DFT results

compound  case  theory  remark  result
amorphous InGaZnO4  O atom (bonded to 2 In, 1 Ga and 1 Zn; 2.91 Å from the defect) at an O vacancy holding one H (charge -1; as H on metal; the missing O was bonded to 1 In, 1 Ga and 1 Zn; nearest metals Zn at 1.7 Å, In at 1.9 Å, Ga at 2.3 Å, Ga at 2.6 Å and Ga at 3.1 Å)  r²SCAN  such values missed their lab check; a learned potential made the glass; it may ionize in a larger cell; metals trap two of the electrons, and in HSE06 such forms are almost never as stable as charge +1  oxygen-17 quadrupolar coupling C_Q -1.59 MHz; asymmetry η_Q of the quadrupole coupling tensor 0.77
initially clean Si(100)-p(2×2) buckled-dimer surface with F at a coverage of 13.5 × 10¹⁴ cm⁻²  one impact of a neutral 15 eV Ar atom, vertical incidence, aimed 0.1 Å from the highest Si, line passing 1.30 Å from an F at z = +0.8 Å and 1.50 Å from an F at z = +0.6 Å (z up from the top), slab 0 K  r2SCAN molecular dynamics  not checked against measurements; one trajectory, not a mean  exit angle of the scattered Ar from the surface normal 21 degrees; scattering angle of reflected Ar relative to the incident direction 159 degrees